DFT results

Calculations on TiHfSe<sub>2</sub>Te<sub>2</sub> (P3m1, No. 156) (-2% (0001) biaxial strain) with r²SCAN-L yield a mean density of states in a window of roughly ±0.2 eV centred on E<sub>F</sub> of 0.311 states/eV per atom.
With LDA, we obtain for Zn<sub>2</sub>BaGeAs (I4mm, No. 107) a mean density of states in a window of roughly ±0.2 eV centred on E<sub>F</sub> of 0.351 states/eV per atom.
With LDA, we obtain for Mg<sub>2</sub>Sb<sub>3</sub>As (C2, No. 5) a mean atomic volume of 28 Å³/atom.
With PBEsol+DMFT, we obtain for FeMn<sub>2</sub>Si (F-43m, No. 216) (lattice fixed to that of Mn<sub>2</sub>FeGe) a largest lasting magnetic moment of any d shell in the paramagnetic regime of 2.936 Bohr magnetons and a maximum instantaneous local moment of a d shell of 3.233 Bohr magnetons.
Calculations on Sr2CoZnO2Se2 (P3m1) (-1% uniaxial strain along [11-20]) with PBEsol+DMFT (remark: not the ground state) yield a largest lasting magnetic moment of any d shell in the paramagnetic regime of 2.837 Bohr magnetons and a maximum instantaneous local moment of a d shell of 2.870 Bohr magnetons.
With r²SCAN, we obtain for Cu<sub>2</sub>Nb (I4/mmm, No. 139) (lattice fixed to that of NbPt<sub>2</sub>) a lowest zone-center optical phonon frequency (negative if imaginary) of 126.0 cm-1.
Calculations on Al<sub>5</sub>WTi<sub>2</sub> (Pmmm, No. 47) with r²SCAN yield a density ρ of 5.550 g/cm³, an average nearest-neighbor distance of 2.725 Å, a length of lattice vector a of 3.803 Å, a unit-cell parameter b of 4.058 Å, a unit cell dimension c of 8.035 Å and an average distance from the W site to its 12 nearest neighbors of 2.796 Å.
With SevenNet-0 (machine-learned potential), we obtain for FeNi4 (I4/m) a bulk modulus of 176 GPa.
With GGA-PBEsol, we obtain for GaIrTiMg (F-43m, No. 216) a lowest zone-center optical phonon frequency (negative if imaginary) of 156.3 cm-1 and a linear birefringence (e-ray index minus o-ray index) of 0.000.
Calculations on Zr<sub>3</sub>YN<sub>4</sub> (Cmmm, No. 65) with WC yield a mean density of states in a window of roughly ±0.2 eV centred on E<sub>F</sub> of 0.279 states/eV per atom.
Calculations on TaNb<sub>3</sub>AsBi<sub>3</sub> (Pmm2, No. 25) (-1.2% strain applied along the [010] axis) with HISS yield a mean density of states in a window of roughly ±0.2 eV centred on E<sub>F</sub> of 0.188 states/eV per atom, an E<sub>strain</sub> of 1.253 meV per atom and a uniaxial normal stress (compression negative) of -1.486 GPa.
With r²SCAN+D3(BJ), we obtain for Ga<sub>2</sub>In<sub>2</sub>STe<sub>3</sub> (P3m1, No. 156) (+3% (0001) biaxial strain) a (0001) out-of-plane strain of -2.002 %.